Computed values

## corundum-type Ti2O3, (11-20) slab
r2SCAN+rVV10 results
workfunction: 3.84 eV
observed: Ti2O3 (R-3c): work function 3.9 eV (single crystal, (10-12) face, UHV cleaved)

## UFe2Si2 (I4/mmm)
DFT (r2SCAN) results
ΔE_f: -0.42 eV per atom

## Ca4ZrN4 (P-1)
DFT (r2SCAN) results
ΔE_f: -1.33 eV per atom

## Sr2Al6O11 (Pnnm)
hybrid DFT (HSE06) results
calculated VBM–CBM gap: 5.93 eV